First-principles data

At the r2SCAN ΔSCF on r2SCAN+rVV10 geometries level, an N atom (bonded to 3 H, and to Hf of the surface; donating an H bond to F) of intact adsorbed NH3 on F-terminated m-HfO2(-111) (18.3 F nm⁻²) (surface coverage 0.76 nm⁻²) (remark: not checked against measurements; the surface is metastable, as it has a lower form; a bond of the surface opens) shows a N 1s BE shift from N with 3 bonded H neighbors in NH3 vapor of 1.36 eV, an initial-state part of BE(N 1s) − BE(1s of N bonded to 3 H in NH3 gas) of 3.18 eV and an electronic relaxation part of the nitrogen 1s XPS shift, referenced to N attached to 3 H in NH3 vapour of -1.82 eV.